Simulation summary

| Compound | Space group | System | Method | Remark | Result |
|---|---|---|---|---|---|
| C₂GePb₃(112̄0) | P3m1, No. 156 | film thickness 6.0 Å | DFT (PBE) | - | N(E) within ~0.2 eV of E_F 0.231 states/eV per atom |
| Co₃Fe₂(001) | I4/mmm, No. 139 | film thickness 21.3 Å | DFT (PBE) | - | N(E) within ~0.2 eV of E_F 0.676 states/eV per atom; degree of spin polarisation around E_F -57.01 %; largest local magnetic moment (spin contribution) 2.709 Bohr magnetons |
| BrOV | Pmmn, No. 59 | free-standing 2D crystal, 2-layer stack | DFT-LDA | - | N(E) within ~0.2 eV of E_F 0.853 states/eV per atom; degree of spin polarisation around E_F 100 %; largest local magnetic moment (spin contribution) 1.925 Bohr magnetons |
| C₆Ti₅W(100) | C2/m, No. 12 | film thickness 6.4 Å | r2SCAN meta-GGA | doubtful | N(E) within ~0.2 eV of E_F 0.297 states/eV per atom |
| ReSiTi | - | (101̄0)-oriented film, ca. 8 Å thick, in the ordered crystal's own setting | revPBE | - | N(E) within ~0.2 eV of E_F 0.779 states/eV per atom |
| Co₂FeSi(110) | Fm3̄m, No. 225 | film thickness 5.9 Å | r2SCAN meta-GGA | - | N(E) within ~0.2 eV of E_F 0.526 states/eV per atom; degree of spin polarisation around E_F -37.35 %; largest local magnetic moment (spin contribution) 3.128 Bohr magnetons |
| Si₂Ta | - | (0001)-oriented film, ≈9 Å thick, Si → Sn substitution at the outermost Si sites | revPBE | - | N(E) within ~0.2 eV of E_F 0.695 states/eV per atom |
| B33 NiTi | Cmcm | - | DFT (PBE) | - | N(E) within ~0.2 eV of E_F 0.675 states/eV per atom |
| Cu | Fm-3m | (001) surface, 10.9 Å film | DFT (PBEsol) | - | N(E) within ~0.2 eV of E_F 0.305 states/eV per atom |
| ordered TiSi₀.₅Ge₀.₅(010) | C2/m, No. 12 | film thickness 7.3 Å | r2SCAN meta-GGA | - | N(E) within ~0.2 eV of E_F 0.714 states/eV per atom |
| CdNa(010) | Pmmn, No. 59 | film thickness 10.5 Å | DFT (PBEsol) | doubtful | N(E) within ~0.2 eV of E_F 0.429 states/eV per atom |
| Ac(110) | Fm3̄m, No. 225 | film thickness 11.7 Å | DFT-LDA | doubtful | N(E) within ~0.2 eV of E_F 1.772 states/eV per atom |
| MoN₂Ru | Pnnm, No. 58 | - | DFT-LDA | - | N(E) within ~0.2 eV of E_F 0.776 states/eV per atom |
| 3R-CaSi₂ | - | - | DFT (PBEsol) | - | N(E) within ~0.2 eV of E_F 0.250 states/eV per atom; Fermi-surface average of v_F 4.077 10⁵ m/s |
| TiS | P63/mmc | (10-10) surface, 13.8 Å film | DFT (PBE) | - | N(E) within ~0.2 eV of E_F 0.866 states/eV per atom |
| AuLa | - | (110)-oriented film, ≈10 Å thick, La → Y substitution at the outermost La sites | DFT (PBE) | - | N(E) within ~0.2 eV of E_F 0.836 states/eV per atom |